First-principles data

Crystal  Symmetry  System  Functional  Work function [eV]
Ag1 Ba4 Ge1  C2/c  (001)-oriented surface, d_slab = 12.3 Å  r2SCAN  2.24
Hf1 Pd4 Zn5  P4/mmm  (101)-oriented surface, d_slab = 12.1 Å  r2SCAN  4.27
La1 Pd4 Sn6  -  (001) surface slab, thickness: approx. 10 Å, indexing: ordered cell, substitution: In for outermost Sn  HSE06  4.25
Au2 In1 Sn1  -  (100) surface slab, t_film ≈ 8 Å, surface ∥ parent {11-20}_hex, Bi replacing the outermost In  rVV10  4.54
Mn5 Mo1 V4  P4/mmm  (101)-oriented surface, d_slab = 11.2 Å  HISS  3.86
B1 Hf1  Cmcm  (001)-oriented surface, d_slab = 11.2 Å  HSE06  3.22
Nb3C2  R-3c  (0001) surface, 10.0 Å film  r²SCAN+SOC  4.75
S4 Sn1 W1  Cm  ultrathin sheet, 1 ML  HSE06  6.17